With r2SCAN+rVV10, we obtain for the (101) surface of As2SeS2 (P21/c) (ending in AsSeS over As2S2, from the bulk band edges) an ionization potential of 5.9 eV. Calculations on the (001) surface of BaFe2(P2O7)2 (P-1) (ending in O over PO, from the bulk band edges) with HSE06 yield an ionization potential of 10.9 eV. Calculations on the perovskite calcium hafnium sulfide(010) surface (top layer CaS, then S, from the bulk band edges) with HSE06 yield an ionization potential of 5.2 eV. With HSE06, we obtain for the VAgOF<sub>4</sub>(100) surface (P2<sub>1</sub>/c) (top layer F, then AgO, from the bulk band edges) an ionization potential of 8.0 eV. Calculations on the rhombohedral iron(III) fluoride(10-14) surface (R-3c) (top layer F, then FeF, from the bulk band edges) with HSE06 yield an ionization potential of 12.3 eV. Calculations on the In<sub>2</sub>Cu<sub>2</sub>SeS<sub>3</sub>(001) surface (C2) (top layer Cu, then S, from the bulk band edges) with r²SCAN yield an ionization potential of 5.2 eV. With r²SCAN, we obtain for a (01-12) slab of MgCN<sub>2</sub> (magnesium cyanamide) (R-3m) (top layer N, then MgC, from the bulk band edges) an ionization potential of 5.6 eV. With HSE06, we obtain for the Ga<sub>2</sub>Ag<sub>2</sub>TeSe<sub>3</sub>(20-1) surface (C2) (top layer Se, then Ga, from the bulk band edges) an ionization potential of 5.9 eV. Calculations on the (110) surface of Y2ZnS4 (Pnma) (ending in 2 S over ZnS2, from the bulk band edges) with r²SCAN yield an ionization potential of 6.7 eV. With HSE06, we obtain for the Cd<sub>4</sub>Te<sub>2</sub>SeS(110) surface (I-42m) (top layer Cd<sub>2</sub>SeS, then Cd<sub>2</sub>Te<sub>2</sub>, from the bulk band edges) an ionization potential of 5.8 eV. With r²SCAN, we obtain for a (102) slab of barium zirconium oxide (Ba<sub>4</sub>Zr<sub>3</sub>O<sub>10</sub>) (I4/mmm) (top layer ZrO<sub>2</sub>, then BaO, BaO, ZrO<sub>2</sub> and BaO, from the bulk band edges) an ionization potential of 4.7 eV. With HSE06, we obtain for the MgSrSi<sub>2</sub>P<sub>4</sub>(110) surface (I-4) (top layer P, then MgSi, from the bulk band edges) an ionization potential of 5.7 eV. With HSE06, we obtain for the DyAsTe(102) surface (Pnma) (top layer As, then Te, from the bulk band edges) (remark: 4f levels left out) an ionization potential of 5.2 eV. Calculations on the PdFeTeO<sub>6</sub>(110) surface (P4<sub>2</sub>nm) (top layer half a plane of O, then 3 O, from the bulk band edges) with r²SCAN yield an ionization potential of 7.5 eV. Calculations on the In<sub>5</sub>As<sub>3</sub>S<sub>3</sub>(010) surface (Pmm2) (top layer InAs, then InAs and InS, from the bulk band edges) with HSE06 yield an ionization potential of 5.1 eV. With r²SCAN, we obtain for a (100) slab of titanium tin oxide (Ti<sub>3</sub>Sn<sub>7</sub>O<sub>20</sub>) (Cmmm) (top layer 5 O, then Ti<sub>3</sub>Sn<sub>7</sub>O<sub>10</sub>, from the bulk band edges) an ionization potential of 8.0 eV. Calculations on the MnSr<sub>2</sub>Si<sub>2</sub>O<sub>7</sub>(100) surface (P-42<sub>1</sub>m) (top layer O, then Sr, from the bulk band edges) with r2SCAN+U yield an ionization potential of 5.6 eV. With r²SCAN, we obtain for the (11-1) surface of Ba2LaBiO6 (C2/m) (ending in O over LaBiO2, from the bulk band edges) an ionization potential of 5.2 eV. Calculations on the ZnErAsO(101) surface (P4/nmm) (top layer As, then ZnO, from the bulk band edges) with r²SCAN (remark: 4f levels left out) yield an ionization potential of 4.9 eV. Calculations on the Ga<sub>2</sub>ZnSiAs<sub>4</sub>(110) surface (I-42m) (top layer ZnSiAs<sub>2</sub>, then Ga<sub>2</sub>As<sub>2</sub>, from the bulk band edges) with r²SCAN yield an ionization potential of 5.3 eV. With r2SCAN+rVV10, we obtain for the Ge<sub>3</sub>As<sub>2</sub>Se<sub>6</sub>(01-18) surface (R-3m) (top layer Se, then As, from the bulk band edges) an ionization potential of 4.6 eV. With r²SCAN, we obtain for the tetragonal strontium bismuth tantalate(001) surface (top layer SrO, then 2 O, from the bulk band edges) an ionization potential of 4.2 eV. With r2SCAN+rVV10, we obtain for the BiAsN(001) surface (Cm) (top layer Bi, then As, from the bulk band edges) an ionization potential of 3.7 eV. Calculations on a (001) slab of lecontite (NH<sub>4</sub>NaSO<sub>4</sub>·2H<sub>2</sub>O) (top layer Na, then O, from the bulk band edges) with HSE06 yield an ionization potential of 7.5 eV. With r²SCAN, we obtain for the AuLaOSe(111) surface (Cmme) (top layer half a plane of Au, then La, from the bulk band edges) an ionization potential of 3.4 eV. With HSE06, we obtain for a (001) slab of strontium vanadium fluoride (SrVF<sub>5</sub>) (P2<sub>1</sub>/c) (top layer F, then F and F, from the bulk band edges) an ionization potential of 7.0 eV. Calculations on the Cs<sub>2</sub>Hg<sub>3</sub>I<sub>8</sub>·H<sub>2</sub>O(010) surface (Cm) (top layer HgI, then I, from the bulk band edges) with r2SCAN+rVV10 yield an ionization potential of 6.5 eV. With r2SCAN+U, we obtain for a (100) slab of barium titanium oxide (Ba<sub>3</sub>Ti<sub>4</sub>O<sub>9</sub>) (C2) (top layer O, then BaO, from the bulk band edges) an ionization potential of 2.0 eV. Calculations on the (111) surface of Sr2CrNbO6 (Fm-3m) (ending in half a plane of Cr over SrO3, from the bulk band edges) with r2SCAN+U yield an ionization potential of 4.0 eV. Calculations on the pyrite platinum pernitride(100) surface (top layer N, then Pt, from the bulk band edges) with HSE06 yield an ionization potential of 6.0 eV. Calculations on a (021) slab of barium vanadium nitride (BaVN<sub>2</sub>) (Cmce) (top layer Ba, then N, from the bulk band edges) with r²SCAN yield an ionization potential of 2.2 eV. With HSE06, we obtain for a (10-14) slab of potassium yttrium oxide (KYO<sub>2</sub>) (R-3m) (top layer O, then KY, from the bulk band edges) an ionization potential of 5.0 eV.